At the r²SCAN+rVV10 level, InTi3S6 (space group P-3m1) shows a nearest-neighbour Ti–S distance of 2.40 Å and a nearest-neighbour In–S distance of 3.30 Å. According to r²SCAN+U, NaBaNpCl6 (space group P-31c, no. 163) has a nearest-neighbour Np–Cl distance of 2.76 Å, a nearest-neighbour Na–Cl distance of 2.79 Å and a nearest-neighbour Ba–Cl distance of 3.09 Å. According to DFT (r2SCAN), TlZrTaO6 (space group P42nm, no. 102) has a nearest-neighbour Ta–O distance of 1.99 Å, a nearest-neighbour Zr–O distance of 2.09 Å and a nearest-neighbour Tl–O distance of 2.21 Å. According to DFT (r2SCAN), BaTaAsO6 (space group P312) has a nearest-neighbour As–O distance of 1.85 Å, a nearest-neighbour Ta–O distance of 1.99 Å and a nearest-neighbour Ba–O distance of 2.71 Å. At the r²SCAN+rVV10 level, CsCoUSe3 (space group P21/m) shows a nearest-neighbour Co–Se distance of 2.45 Å, a nearest-neighbour U–Se distance of 2.84 Å and a nearest-neighbour Cs–Se distance of 3.60 Å. At the r²SCAN+U level, Rb2ScNp3O12 (space group C2/m, no. 12) shows a nearest-neighbour Np–O distance of 1.91 Å, a nearest-neighbour Sc–O distance of 2.09 Å and a nearest-neighbour Rb–O distance of 3.20 Å. At the DFT (r2SCAN) level, SrVNiAs2 (space group I-4m2, no. 119) shows a nearest-neighbour Ni–As distance of 2.41 Å, a nearest-neighbour V–As distance of 2.41 Å and a nearest-neighbour Sr–As distance of 3.32 Å. According to r²SCAN+U, Ca2MnAl2Si3O12(OH) (space group P21/m, no. 11) has a nearest-neighbour H–O distance of 0.97 Å, a nearest-neighbour Si–O distance of 1.57 Å, a nearest-neighbour Al–O distance of 1.85 Å, a nearest-neighbour Mn–O distance of 1.86 Å and a nearest-neighbour Ca–O distance of 2.24 Å. According to DFT (r2SCAN), CoPtSn4 (space group R-3m) has a nearest-neighbour Co–Sn distance of 2.63 Å and a nearest-neighbour Pt–Sn distance of 2.77 Å. According to DFT (r2SCAN), Rb2Pu3TiO12 (space group R-3m, no. 166) has a nearest-neighbour Ti–O distance of 1.94 Å, a nearest-neighbour Pu–O distance of 1.96 Å and a nearest-neighbour Rb–O distance of 3.29 Å. According to r²SCAN+rVV10, C16H16BrF3O2 (space group P21, no. 4) has a nearest-neighbour C–H distance of 1.08 Å, a nearest-neighbour C–O distance of 1.20 Å, a shortest C–C distance of 1.34 Å, a nearest-neighbour C–F distance of 1.34 Å and a nearest-neighbour C–Br distance of 1.90 Å. At the DFT (r2SCAN) level, Sr2ZnGeSi2 (space group P63/mmc, no. 194) shows a nearest-neighbour Zn–Ge distance of 2.41 Å, a shortest Si–Si distance of 2.49 Å and a nearest-neighbour Sr–Si distance of 3.20 Å. According to DFT (r2SCAN), ZnSeO3 (space group P21/c, no. 14) has a nearest-neighbour Se–O distance of 1.68 Å and a nearest-neighbour Zn–O distance of 1.96 Å. At the DFT (r2SCAN) level, VMn2Al3 (space group P4mm, no. 99) shows a nearest-neighbour V–Mn distance of 2.55 Å and a nearest-neighbour Mn–Al distance of 2.60 Å. According to r²SCAN+rVV10, C6H16Br4CuN2 (space group P-1) has a nearest-neighbour N–H distance of 1.04 Å, a nearest-neighbour H–C distance of 1.09 Å, a nearest-neighbour H–Br distance of 2.32 Å and a nearest-neighbour Cu–Br distance of 2.38 Å. According to DFT (r2SCAN), Sc2Pt4Si3 (space group Cmce) has a nearest-neighbour Pt–Si distance of 2.43 Å and a nearest-neighbour Sc–Pt distance of 2.90 Å. According to r²SCAN+U+rVV10, Na4NiI6F (space group Cm, no. 8) has a nearest-neighbour Na–F distance of 2.13 Å and a nearest-neighbour Ni–I distance of 2.70 Å. At the r²SCAN+rVV10 level, K2Tl3InI6 (space group C2/m, no. 12) shows a nearest-neighbour In–I distance of 3.47 Å, a nearest-neighbour K–I distance of 3.47 Å and a nearest-neighbour Tl–I distance of 3.49 Å. At the r²SCAN+rVV10 level, LiRaBiSe3 (space group P21/m) shows a nearest-neighbour Li–Se distance of 2.56 Å, a nearest-neighbour Bi–Se distance of 2.90 Å and a nearest-neighbour Ra–Se distance of 3.37 Å. According to DFT (r2SCAN), Ni3Cu3Al2 (space group Pmmm, no. 47) has a nearest-neighbour Ni–Al distance of 2.46 Å, a nearest-neighbour Ni–Cu distance of 2.48 Å and a shortest Cu–Cu distance of 2.50 Å. At the DFT (r2SCAN) level, LaIrAl (space group Pnma, no. 62) shows a nearest-neighbour Ir–Al distance of 2.52 Å and a nearest-neighbour La–Ir distance of 2.95 Å. According to DFT (r2SCAN), RaAgO2 (space group P4/mmm, no. 123) has a nearest-neighbour Ag–O distance of 2.15 Å and a nearest-neighbour Ra–O distance of 2.89 Å. According to r²SCAN+rVV10, PtVTe2 (space group P21/c, no. 14) has a nearest-neighbour Pt–Te distance of 2.60 Å and a nearest-neighbour V–Te distance of 2.73 Å. At the DFT (r2SCAN) level, Zr4CoPdP2 (space group Pm, no. 6) shows a nearest-neighbour Co–P distance of 2.36 Å, a nearest-neighbour Pd–P distance of 2.48 Å, a nearest-neighbour Zr–Co distance of 2.64 Å and a nearest-neighbour Zr–P distance of 2.69 Å. At the r²SCAN+rVV10 level, C3H3NO2S2 (space group P21/c, no. 14) shows a nearest-neighbour C–H distance of 1.08 Å, a nearest-neighbour O–N distance of 1.25 Å, a shortest C–C distance of 1.37 Å and a nearest-neighbour C–S distance of 1.72 Å. According to DFT (r2SCAN), Na3Sc2InO6 (space group C2/m, no. 12) has a nearest-neighbour Sc–O distance of 2.14 Å, a nearest-neighbour In–O distance of 2.20 Å and a nearest-neighbour Na–O distance of 2.38 Å. According to DFT (r2SCAN), NiRuGe (space group Cm, no. 8) has a nearest-neighbour Ni–Ge distance of 2.39 Å, a nearest-neighbour Ru–Ge distance of 2.43 Å and a shortest Ni–Ni distance of 2.50 Å. According to r²SCAN+rVV10, RbAgMnSe2 (space group Cmme, no. 67) has a nearest-neighbour Ag–Se distance of 2.47 Å, a nearest-neighbour Mn–Se distance of 2.54 Å and a nearest-neighbour Rb–Se distance of 3.53 Å. At the DFT (r2SCAN) level, Cr3Pt12In (space group P4/mmm, no. 123) shows a nearest-neighbour Cr–Pt distance of 2.74 Å, a shortest Pt–Pt distance of 2.74 Å and a nearest-neighbour Pt–In distance of 2.78 Å. According to DFT (r2SCAN), Hf5S8 (space group C2/m, no. 12) has a nearest-neighbour Hf–S distance of 2.51 Å. According to DFT (r2SCAN), Ga8O5(BO4)(BO3)3 (space group Cm, no. 8) has a nearest-neighbour B–O distance of 1.35 Å and a nearest-neighbour Ga–O distance of 1.78 Å. According to r²SCAN+rVV10, Cs4K3LiBr8 (space group R-3m, no. 166) has a nearest-neighbour Li–Br distance of 3.06 Å, a nearest-neighbour K–Br distance of 3.24 Å and a nearest-neighbour Cs–Br distance of 3.53 Å.